Computed values

## ordered Hg0.75Zn0.25S (No. 215), P-42m configuration
PET-OMat-S (machine-learned potential) results
total energy with respect to the P-43m-ordered phase: 0.000 meV/atom

## ordered Hg0.25Zn0.75S (No. 215), P-42m configuration
HSE06 results
total energy with respect to the P-43m-ordered phase: -0.001 meV/atom